{"formula": "Ga₉Zr₂Mg", "sg": "P4/mmm, tetragonal", "xc": "r2SCAN", "plasma frequency ωp [eV]": 5.90, "r.m.s. Fermi speed [×10⁵ m/s]": 7.68, "ρ0λ product [×10⁻¹⁶ Ω m²]": 11.9, "lowest Drude plasma frequency [eV]": 5.71, "maximum plasma frequency [eV]": 5.99, "product of bulk resistivity and mean free path (ρ0λ) along the optimal axis [×10⁻¹⁶ Ω m²]": 11.4}
{"formula": "MoTa₂Ti₂", "sg": "C2/m, monoclinic", "xc": "r2SCAN", "plasma frequency ωp [eV]": 4.73, "r.m.s. Fermi speed [×10⁵ m/s]": 3.68, "ρ0λ product [×10⁻¹⁶ Ω m²]": 8.60, "lowest Drude plasma frequency [eV]": 3.84, "maximum plasma frequency [eV]": 5.93, "product of bulk resistivity and mean free path (ρ0λ) along the optimal axis [×10⁻¹⁶ Ω m²]": 5.36}
{"formula": "AgLa₂As", "sg": "Cmcm, orthorhombic", "xc": "r²SCAN+rVV10", "plasma frequency ωp [eV]": 2.38, "r.m.s. Fermi speed [×10⁵ m/s]": 3.63, "ρ0λ product [×10⁻¹⁶ Ω m²]": 33.9, "lowest Drude plasma frequency [eV]": 1.44, "maximum plasma frequency [eV]": 3.09, "product of bulk resistivity and mean free path (ρ0λ) along the optimal axis [×10⁻¹⁶ Ω m²]": 20.4}
{"formula": "MnTaSi", "sg": "P6̄2m, hexagonal", "xc": "r2SCAN", "plasma frequency ωp [eV]": 1.77, "r.m.s. Fermi speed [×10⁵ m/s]": 1.84, "ρ0λ product [×10⁻¹⁶ Ω m²]": 31.3, "lowest Drude plasma frequency [eV]": 1.58, "maximum plasma frequency [eV]": 2.09, "product of bulk resistivity and mean free path (ρ0λ) along the optimal axis [×10⁻¹⁶ Ω m²]": 22.5}
{"formula": "Mn₂LiK₃Br₉", "sg": "P3̄m1, trigonal", "xc": "r²SCAN+U+rVV10", "plasma frequency ωp [eV]": 0.97, "r.m.s. Fermi speed [×10⁵ m/s]": 3.04, "ρ0λ product [×10⁻¹⁶ Ω m²]": 164, "lowest Drude plasma frequency [eV]": 0.68, "maximum plasma frequency [eV]": 1.08, "product of bulk resistivity and mean free path (ρ0λ) along the optimal axis [×10⁻¹⁶ Ω m²]": 134}
{"formula": "Zr3Ti2TaN6", "sg": "C2/m", "xc": "r2SCAN", "plasma frequency ωp [eV]": 7.42, "r.m.s. Fermi speed [×10⁵ m/s]": 7.78, "ρ0λ product [×10⁻¹⁶ Ω m²]": 7.26, "lowest Drude plasma frequency [eV]": 7.29, "maximum plasma frequency [eV]": 7.66, "product of bulk resistivity and mean free path (ρ0λ) along the optimal axis [×10⁻¹⁶ Ω m²]": 6.90}
{"formula": "SnGa₂Zn₃", "sg": "C2/m, monoclinic", "xc": "r2SCAN", "plasma frequency ωp [eV]": 7.05, "r.m.s. Fermi speed [×10⁵ m/s]": 10.0, "ρ0λ product [×10⁻¹⁶ Ω m²]": 10.6, "lowest Drude plasma frequency [eV]": 5.91, "maximum plasma frequency [eV]": 8.13, "product of bulk resistivity and mean free path (ρ0λ) along the optimal axis [×10⁻¹⁶ Ω m²]": 8.60}
{"formula": "Mg3PtBi", "sg": "P21/m", "xc": "r2SCAN", "plasma frequency ωp [eV]": 3.67, "r.m.s. Fermi speed [×10⁵ m/s]": 6.75, "ρ0λ product [×10⁻¹⁶ Ω m²]": 26.9, "lowest Drude plasma frequency [eV]": 2.12, "maximum plasma frequency [eV]": 4.39, "product of bulk resistivity and mean free path (ρ0λ) along the optimal axis [×10⁻¹⁶ Ω m²]": 19.6}
{"formula": "AuCa₂", "sg": "C2/m, monoclinic", "xc": "r2SCAN", "plasma frequency ωp [eV]": 3.76, "r.m.s. Fermi speed [×10⁵ m/s]": 4.89, "ρ0λ product [×10⁻¹⁶ Ω m²]": 18.8, "lowest Drude plasma frequency [eV]": 3.17, "maximum plasma frequency [eV]": 4.49, "product of bulk resistivity and mean free path (ρ0λ) along the optimal axis [×10⁻¹⁶ Ω m²]": 14.1}
{"formula": "Ti3GaC", "sg": "C2/m", "xc": "r2SCAN", "plasma frequency ωp [eV]": 3.14, "r.m.s. Fermi speed [×10⁵ m/s]": 2.83, "ρ0λ product [×10⁻¹⁶ Ω m²]": 15.2, "lowest Drude plasma frequency [eV]": 1.75, "maximum plasma frequency [eV]": 4.78, "product of bulk resistivity and mean free path (ρ0λ) along the optimal axis [×10⁻¹⁶ Ω m²]": 7.19}
{"formula": "Au₃YLa₂", "sg": "Cmmm, orthorhombic", "xc": "r2SCAN", "plasma frequency ωp [eV]": 4.44, "r.m.s. Fermi speed [×10⁵ m/s]": 5.20, "ρ0λ product [×10⁻¹⁶ Ω m²]": 13.8, "lowest Drude plasma frequency [eV]": 3.89, "maximum plasma frequency [eV]": 4.93, "product of bulk resistivity and mean free path (ρ0λ) along the optimal axis [×10⁻¹⁶ Ω m²]": 11.9}
{"formula": "AlPdRhMg", "sg": "F4̄3m, cubic", "xc": "r2SCAN", "plasma frequency ωp [eV]": 5.80, "r.m.s. Fermi speed [×10⁵ m/s]": 6.81, "ρ0λ product [×10⁻¹⁶ Ω m²]": 12.2}
{"formula": "VTa", "sg": "P6₃/mmc, hexagonal", "xc": "r2SCAN", "plasma frequency ωp [eV]": 2.12, "r.m.s. Fermi speed [×10⁵ m/s]": 1.98, "ρ0λ product [×10⁻¹⁶ Ω m²]": 26.4, "lowest Drude plasma frequency [eV]": 1.92, "maximum plasma frequency [eV]": 2.21, "product of bulk resistivity and mean free path (ρ0λ) along the optimal axis [×10⁻¹⁶ Ω m²]": 25.3}
{"formula": "PtNi₂Fe", "sg": "P4/mmm, tetragonal", "xc": "r2SCAN", "plasma frequency ωp [eV]": 5.83, "r.m.s. Fermi speed [×10⁵ m/s]": 5.45, "ρ0λ product [×10⁻¹⁶ Ω m²]": 10.3, "lowest Drude plasma frequency [eV]": 5.80, "maximum plasma frequency [eV]": 5.85, "product of bulk resistivity and mean free path (ρ0λ) along the optimal axis [×10⁻¹⁶ Ω m²]": 10.2}
{"formula": "ScFeRh4Al2", "sg": "P4/mmm", "xc": "r2SCAN", "plasma frequency ωp [eV]": 1.70, "r.m.s. Fermi speed [×10⁵ m/s]": 2.86, "ρ0λ product [×10⁻¹⁶ Ω m²]": 55.4, "lowest Drude plasma frequency [eV]": 1.54, "maximum plasma frequency [eV]": 1.77, "product of bulk resistivity and mean free path (ρ0λ) along the optimal axis [×10⁻¹⁶ Ω m²]": 49.1}
{"formula": "Ba₆S₂I₃Br", "sg": "C2/m, monoclinic", "xc": "r²SCAN+rVV10", "plasma frequency ωp [eV]": 2.85, "r.m.s. Fermi speed [×10⁵ m/s]": 5.00, "ρ0λ product [×10⁻¹⁶ Ω m²]": 31.6, "lowest Drude plasma frequency [eV]": 2.52, "maximum plasma frequency [eV]": 3.04, "product of bulk resistivity and mean free path (ρ0λ) along the optimal axis [×10⁻¹⁶ Ω m²]": 28.9}
{"formula": "Al₄Ir₂La₃", "sg": "C2/m, monoclinic", "xc": "r2SCAN", "plasma frequency ωp [eV]": 2.46, "r.m.s. Fermi speed [×10⁵ m/s]": 2.91, "ρ0λ product [×10⁻¹⁶ Ω m²]": 25.6, "lowest Drude plasma frequency [eV]": 2.14, "maximum plasma frequency [eV]": 2.80, "product of bulk resistivity and mean free path (ρ0λ) along the optimal axis [×10⁻¹⁶ Ω m²]": 22.2}
{"formula": "Bi₂AgZr₆", "sg": "P6̄2m, hexagonal", "xc": "r2SCAN", "plasma frequency ωp [eV]": 2.81, "r.m.s. Fermi speed [×10⁵ m/s]": 3.00, "ρ0λ product [×10⁻¹⁶ Ω m²]": 19.4, "lowest Drude plasma frequency [eV]": 1.57, "maximum plasma frequency [eV]": 4.33, "product of bulk resistivity and mean free path (ρ0λ) along the optimal axis [×10⁻¹⁶ Ω m²]": 8.46}
{"formula": "Au₂Gd", "sg": "I4/mmm, tetragonal", "xc": "r2SCAN", "plasma frequency ωp [eV]": 4.60, "r.m.s. Fermi speed [×10⁵ m/s]": 6.53, "ρ0λ product [×10⁻¹⁶ Ω m²]": 16.3, "lowest Drude plasma frequency [eV]": 4.42, "maximum plasma frequency [eV]": 4.95, "product of bulk resistivity and mean free path (ρ0λ) along the optimal axis [×10⁻¹⁶ Ω m²]": 13.7}
{"formula": "Ga₂YLa", "sg": "P4/mmm, tetragonal", "xc": "r2SCAN", "plasma frequency ωp [eV]": 3.91, "r.m.s. Fermi speed [×10⁵ m/s]": 5.50, "ρ0λ product [×10⁻¹⁶ Ω m²]": 19.8, "lowest Drude plasma frequency [eV]": 3.02, "maximum plasma frequency [eV]": 4.29, "product of bulk resistivity and mean free path (ρ0λ) along the optimal axis [×10⁻¹⁶ Ω m²]": 17.0}
{"formula": "Pd₂V₂C", "sg": "R3̄m, rhombohedral", "xc": "r2SCAN", "plasma frequency ωp [eV]": 4.75, "r.m.s. Fermi speed [×10⁵ m/s]": 3.22, "ρ0λ product [×10⁻¹⁶ Ω m²]": 8.15, "lowest Drude plasma frequency [eV]": 2.86, "maximum plasma frequency [eV]": 5.46, "product of bulk resistivity and mean free path (ρ0λ) along the optimal axis [×10⁻¹⁶ Ω m²]": 6.44}
{"formula": "IrCo₂Ti₆", "sg": "Immm, orthorhombic", "xc": "r2SCAN", "plasma frequency ωp [eV]": 1.62, "r.m.s. Fermi speed [×10⁵ m/s]": 1.21, "ρ0λ product [×10⁻¹⁶ Ω m²]": 25.6, "lowest Drude plasma frequency [eV]": 1.57, "maximum plasma frequency [eV]": 1.69, "product of bulk resistivity and mean free path (ρ0λ) along the optimal axis [×10⁻¹⁶ Ω m²]": 23.9}
{"formula": "Ga₆Ni₁₀B", "sg": "P3̄1m, trigonal", "xc": "r2SCAN", "plasma frequency ωp [eV]": 3.91, "r.m.s. Fermi speed [×10⁵ m/s]": 4.23, "ρ0λ product [×10⁻¹⁶ Ω m²]": 14.2, "lowest Drude plasma frequency [eV]": 3.75, "maximum plasma frequency [eV]": 4.19, "product of bulk resistivity and mean free path (ρ0λ) along the optimal axis [×10⁻¹⁶ Ω m²]": 12.1}
{"formula": "Ru₄CoZr₅", "sg": "P4/mmm, tetragonal", "xc": "r2SCAN", "plasma frequency ωp [eV]": 4.10, "r.m.s. Fermi speed [×10⁵ m/s]": 5.71, "ρ0λ product [×10⁻¹⁶ Ω m²]": 18.6, "lowest Drude plasma frequency [eV]": 3.49, "maximum plasma frequency [eV]": 4.38, "product of bulk resistivity and mean free path (ρ0λ) along the optimal axis [×10⁻¹⁶ Ω m²]": 16.8}